Compound	Space group	Case	Functional	Remark	Result
an isolated pair of neutral Kr and Hg atoms	-	lowest electronic state found	scalar-relativistic r2SCAN	-	highest occupied orbital eigenvalue εH at 0.8 Å -2.55 eV; highest occupied orbital eigenvalue εH at 0.9 Å -2.91 eV; highest occupied orbital eigenvalue εH at 1 Å -3.16 eV; highest occupied orbital eigenvalue εH at 1.1 Å -3.34 eV; highest occupied orbital eigenvalue εH at 1.2 Å -3.45 eV; highest occupied orbital eigenvalue εH at 1.3 Å -3.53 eV
the gas-phase dissociation SnH3(NMe2)⁻ → SnH2(NMe2)⁻ + H	-	-	ωB97M-V//ωB97X-D3(BJ)	not checked against measurements; the ion is at best metastable	D(0 K) 0.91 eV
c-BN	-	V(B)-V(N) complex, charge +1, spin 1/2, about Cs symmetry, nucleus: N with 4 B at 1.56 to 1.58 Å, 2.44 Å from the atom with the most spin, mean of 2 alike	HSE	-	PAW-sphere p spin population of the atom 0.030 electrons
amorphous HfO2 between W(110) electrodes	-	O atom (bonded to 1 W at 1.98 Å and 3 Hf at 2.16 to 2.55 Å; 2.2 Å into the amorphous HfO2 from the electrode's outer plane) in a stack	r2SCAN ΔSCF	atoms' shifts narrowly missed their lab check; one small model of the interface; the stack has a lower, rebuilt form; the oxide's binding energies are probably too high	O 1s core-level binding energy referenced to EF and calibrated against one experimental peak 530.64 eV
the gas-phase dissociative electron attachment e⁻ + ZrCl3(OtBu) → ZrCl2(OtBu)⁻ + Cl	-	-	PBE0-D3(BJ)//ωB97X-D3(BJ)	not checked against measurements	0 K thermochemical threshold energy 4.21 eV
reaction of [Zn(H2O)6]²⁺ with NH2OH in water to give [Zn(NH2OH)(H2O)5]²⁺ and H2O	-	ligand, in any protonation state: hydroxylamine	ωB97M-V/SMD//B3LYP-D4 with 12 explicit outer waters plus a DLPNO-CCSD(T) correction found without them	the same calculation in ωB97M-V/SMD missed its lab check; the method's mean absolute error on like measurements is 2.3 log units	log₁₀ K_bind (25 °C) 1.5
4H-SiC	P6_3mc	C(Si)-V(Si) complex, 4H polytype, charge -2, spin 1, on the hexagonal site of Si and the quasi-cubic site of Si, about C1 symmetry, nucleus: Si with 4 C at 1.82 to 1.91 Å, 3.78 Å from the atom with the most spin	r2SCAN on HSE06 geometries	-	spin density integrated over the atom's Voronoi cell 0.003 electrons
polar o-Hf0.5Zr0.5O2 with 3.12% of the cations replaced by Ba and 1.56% of the O sites left vacant as compensation	-	(001) thin film under 0% biaxial strain, one quasirandom Zr16Hf15BaO63 supercell	r2SCAN+rVV10	-	average Bader charge of Ba 1.53 e; average Bader charge of Hf 2.73 e; average Bader charge of Zr 2.68 e; average Bader charge of O -1.35 e
decomposition of surface-bound WI2 to surface-bound WI and iodine adatom on W(110)	-	-	harmonic transition-state theory on optB88-vdW//rev-vdW-DF2	the same calculation in rev-vdW-DF2 missed its lab check on barriers; a pose with a barely broken bond is lower; a lower minimum than the products' lies just after the saddle; the path may not begin at the reactant's pose	log10 of the site-normalized backward rate constant in s⁻¹ at unit coverages, 300 °C 10.1
a-InGaZnO (In:Ga:Zn = 1:2:1)	-	Ga atom (bonded to 5 O; to 4 O without the defect; 4.00 Å from the defect) at an O vacancy holding one H (charge -1; as H on metal; the missing O was bonded to 2 In and 1 Ga; nearest metals Ga at 1.6 Å, In at 1.9 Å, In at 2.3 Å, In at 3.2 Å and Zn at 3.3 Å)	LAK on r2SCAN geometries	such values missed their lab check; a learned potential made the glass; metals trap two of the electrons, and in HSE06 such forms are almost never as stable as charge +1	NQCC C_Q for Ga-71 -10.2 MHz
diffusion of the Si vacancy along the coincidence interface of tetragonal MoSi2(110) with N-terminated TiN(111)	-	4:9 coincidence cell, rotation angle 0.1°, TiN strained by 0.9% and 0.6%	GGA-PBEsol	the same calculation in r2SCAN missed its lab check; an idealized interface	ΔE_seg (reference: same defect in bulk MoSi2, negative = segregation favored) -1.30 eV
isolated neutral Fe–Cu diatomic system	-	lowest state found, referenced to the free atoms	scalar-relativistic PBE0	not checked against measurements	pair interaction energy at an interatomic distance of 0.25 Å 8045.5 eV; pair interaction energy at an interatomic distance of 0.3 Å 5202.7 eV; pair interaction energy at an interatomic distance of 0.35 Å 3553.1 eV; pair interaction energy at an interatomic distance of 0.4 Å 2480.7 eV; pair interaction energy at an interatomic distance of 0.45 Å 1698.2 eV; pair interaction energy at an interatomic distance of 0.5 Å 1185.2 eV
gaseous SnMe3(vinyl)	-	name: trimethyl(vinyl)tin	CCSD(T)//ωB97X-D3(BJ)	not checked against measurements	IP_vert 9.52 eV; ionization energy (adiabatic) 8.65 eV
reaction TiF4* + SiH3* → TiF3* + SiH3F* on Si-terminated C49-TiSi2(021) (axes a < c < b)	-	-	harmonic transition-state theory on r2SCAN+rVV10//rev-vdW-DF2	the same calculation in rev-vdW-DF2 missed its lab check on barriers; only an estimate, as no saddle converged; further bonds break past the saddle	log10 of the forward rate constant in site⁻¹ s⁻¹ at 200 °C and unit coverages 6.6; log10 of the forward rate constant in site⁻¹ s⁻¹ at 300 °C and unit coverages 7.4; log10 of the forward rate constant in site⁻¹ s⁻¹ at 400 °C and unit coverages 7.9
CNH2 adsorbed on the Ru(10-15) surface	-	-	optB88-vdW//rev-vdW-DF2	the same calculation in rev-vdW-DF2 missed its lab check	formation energy referenced to gas-phase CH4, NH3 and H2 0.47 eV
adsorbate-free Si(001)-(2×1)	-	reaction Ge2H6(g) → GeH3* + GeH3* (dissociative adsorption; the two halves go to facing atoms of two dimer rows) at whichever two nearby dimer atoms give the lowest path (bare Si and bare Si), 2.36 nm² simulation cell	transition-state theory on HSE06-D3(BJ)//r2SCAN+rVV10	r2SCAN+rVV10 missed its lab check on barriers; a state with two lone dangling bonds may have a lower, spin-polarized form	log10 of the rate constant in s⁻¹ from the adsorbed state at 800 °C 9.9; log10 of the rate constant in s⁻¹ from the adsorbed state at 1000 °C 10.3
P21/c HfO2 with 12.5% of the cations replaced by Sn	-	zero pressure, one Hf28Sn4O64 SQS	DFT-LDA	not checked against measurements	total energy relative to the ferroelectric orthorhombic phase (Pca21) -38.4 meV per formula unit
non-crystalline SiO2 with 4.1 surface OH groups per square nanometer	-	GeCl4 adsorbed, 1.45 nm² periodic slab model	ωB97M-V//r2SCAN+rVV10	not checked against measurements; one patch of a glass that a learned potential made; the reference surface relaxed to a lower form; the slab has a lower form	molecular adsorption energy, E(surface + molecule) − E(surface) − E(molecule) -0.64 eV
gas-phase dissociative electron attachment e⁻ + Mo(NtBu)2Cl → Mo(NtBu)Cl⁻ + NtBu	-	-	PBE0-D3(BJ)//ωB97X-D3(BJ)	not checked against measurements	0 K thermochemical threshold energy 3.27 eV
Sn-doped monoclinic HfO2 (P21/c) with 3.12% of cation sites doped and uncompensated O vacancies on 1.56% of O sites	-	zero pressure, one Hf31SnO63 SQS	HSE	not checked against measurements	calculated bandgap energy (counting any defect levels) 3.65 eV
gas-phase reaction Cr(C2H4)(CO)5 → Cr(CO)5 + C2H4	-	-	a collision-limit estimate on ωB97M-V//PBE0-D3(BJ)	not checked against measurements	upper limit of log10 k∞ (k∞ in s⁻¹) at 200 °C 6.3; upper limit of log10 k∞ (k∞ in s⁻¹) at 300 °C 8.4; upper limit of log10 k∞ (k∞ in s⁻¹) at 400 °C 9.8
gaseous SO2I2	-	name: diiododioxosulfur	binary-encounter-Bethe (BEB) theory on Hartree-Fock orbitals with an ωB97M-V threshold	not checked against measurements	electron collisional ionisation rate coefficient in a Maxwellian plasma with kT_e = 2 eV 3.8e-16 m³/s; electron collisional ionisation rate coefficient in a Maxwellian plasma with kT_e = 3 eV 3.2e-15 m³/s; electron collisional ionisation rate coefficient in a Maxwellian plasma with kT_e = 5 eV 2.1e-14 m³/s; electron collisional ionisation rate coefficient in a Maxwellian plasma with kT_e = 10 eV 1e-13 m³/s
Zr5Sn3S	P6_3/mcm	after r2SCAN structural relaxation	HSE06 + Boltzmann transport with a constant relaxation time	the same calculation in r2SCAN missed its lab check on Hall coefficients for a constant mean free path; a component's sign depends on the scattering that is assumed; so anisotropic that a polycrystal's value can lie far from the mean	ordinary low-field Hall coefficient RH for B ∥ a at 295 K (negative for electrons) 6.64 ×10⁻¹⁰ m³/C; low-field ordinary RH (295 K, H ∥ c) 2.90 ×10⁻¹⁰ m³/C; ordinary ⟨RH⟩ (295 K, B → 0, orientation average) 5.39 ×10⁻¹⁰ m³/C
gaseous CHFCl2	-	name: dichlorofluoromethane	PBE0-D3(BJ)//ωB97X-D3(BJ)	not checked against measurements; not a one-electron transition, so may not be a spectrum's first strong band	negative-ion vertical detachment energy (ion made up of loosely held fragments) 3.84 eV